CClN in R3m by rVV10 → electron effective mass 1.00 m_e